Computed values

PBEsol+D3(BJ) predicts that AgGa2Ge (P4/mmm) (on the lattice of MgGa2Ge) has an electronic DOS in a window of about ±0.2 eV centered on the Fermi energy of 0.343 states/eV per atom.
DFT-PBEsol predicts that AsGeTi (P4/nmm) has an electronic DOS in a window of about ±0.2 eV centered on the Fermi energy of 0.383 states/eV per atom, a Voigt–Reuss–Hill shear modulus of 91.88 GPa, a Hill-averaged Young's modulus of 221.6 GPa, an elastic stiffness constant C11 of 247.2 GPa, an elastic stiffness constant C12 of 79.31 GPa and an elastic stiffness constant C13 of 54.26 GPa.